First-principles data

According to r2SCAN meta-GGA, interfacial Br in the Cu(111)/N-TiN(111) coincidence interface (N-terminated TiN) (one solute atom per 0.66 nm², matched at 4:3 surface cells, rotated by 30°, TiN strained by -2.4% and -2.4%) (remark: this method missed its lab check; an idealized interface, with no sites tried inside the TiN) has a Rice-Wang change in the work of separation per solute atom (negative if embrittling) (solute on the TiN fracture surface) of -3.94 eV and a change in the work of separation per area (solute on the TiN fracture surface) of -0.95 J/m².
At the r2SCAN + Kubo-Greenwood on PBEsol geometries level, randomly distributed Si_Co substitutional defects in orthorhombic Co2Si (dicobalt silicide) (space group Pnma) (3.1 per 100 lattice sites, or 5% of the Co sites, begun with parallel moments, atoms at rest, averaged over directions, two spin channels in parallel) (remark: the extrapolation to zero broadening is over 20% unsure; may be somewhat high, as the method gives the perfect crystal a resistivity too; spin mixing could raise it; unreliable and perhaps mostly an artifact, as the method gives even the perfect crystal a sizable resistivity; the host has few or slow carriers, so it may be off severalfold; any ferromagnetism of this host is weak, and may not be real; this functional tends to overestimate metals' moments) shows a residual resistivity of 110 μΩ cm and a residual resistivity per defect concentration of 35 μΩ cm per % of sites.
At the r2SCAN meta-GGA level, an O atom (bonded to 1 Ga and 2 Zn; 2.58 Å from the defect) at interstitial H (charge -1; as a hydroxyl; nearest metals Ga at 2.4 Å, Ga at 2.6 Å, Zn at 2.7 Å, Ga at 3.0 Å and Ga at 3.2 Å) in amorphous Ga-Zn-O with Ga:Zn = 5:1 (remark: such values missed their lab check; a learned potential made the glass; metals trap two of the electrons; includes a lasting rearrangement of the glass) shows a quadrupole coupling C_Q of ¹⁷O of 4.71 MHz and a field-gradient asymmetry η of 0.76.
At the r2SCAN+rVV10 level, the band of the Al-O stretch of O bonded to three Al and Hf (mixed with the Al-O stretch of OH bonded to Al; one mode per cell) at the reacting site after the step O-H* + HfCl4 → O-HfCl3* + HCl on hydroxylated alpha-Al2O3 (1-102) carrying 4.1 × 10¹⁴ terminal and 4.1 × 10¹⁴ bridging OH per cm² (1.2 nm² cell) (remark: not checked against measurements; the product may have lower forms; less sure, as it couples to atoms that were held) shows an infrared intensity (per cell, field normal to the surface) of 56 km/mol.